Formula  System  Method  Remark  Result
(101) facet of SiO<sub>2</sub> in the α-cristobalite phase capped with 4.9 NH<sub>2</sub> per nm²  C atom (in C9H24HfN3; bonded to 3 H and N; one of 3 alike) of the adsorbed product of the step N-H* + Hf(NEtMe)4 → N-Hf(NEtMe)3* + HNEtMe, surface coverage 0.61 nm⁻²  HSE06 ΔSCF on r²SCAN+rVV10 geometries  not checked against measurements; one of several forms of this termination; the surface is metastable, as it has a lower form; the product may have lower forms  core-level C 1s binding-energy shift relative to C bonded to 3 H and N in gaseous Hf(NEtMe)4, a mean over 4 such atoms -1.06 eV
bare monoclinic HfO2(-111)  C atom (in C4H13N2Si; bonded to 3 H and N; one of 4 alike) of the adsorbed product of the step SiH(NMe2)3 → SiH(NMe2)2* + NMe2*, coverage 0.76 per nm²  PBEsol ΔSCF on r²SCAN+rVV10 geometries  not checked against measurements; the product may have lower forms  C 1s BE shift relative to C coordinated to 3 H and one N in tris(dimethylamino)silane (TDMAS) vapor 0.32 eV